Simulation summary

With PBEsol, we obtain for NaCd2AlS4 (I-42m) a bulk modulus of 51 GPa. With PBEsol, we obtain for Nb3Mo4Cu (I4/mmm) a bulk modulus of 220 GPa. With r²SCAN, we obtain for TiSeTe (F-43m) a bulk modulus of 39 GPa. Calculations on Ba3CdN2O (P4/mmm) with PBEsol yield a bulk modulus of 62 GPa. Calculations on CdLaCuGa2 (I-4m2) with MACE-MPA-0 (machine-learned potential) yield a bulk modulus of 68 GPa. Calculations on In3Sn2 (P-3m1) with MACE-MPA-0 (machine-learned potential) yield a bulk modulus of 32 GPa. With PBEsol, we obtain for YIn2ScN4 (Pm) a bulk modulus of 127 GPa. With PBEsol, we obtain for Cs2Y2CaMgSe6 (Amm2) a bulk modulus of 21 GPa.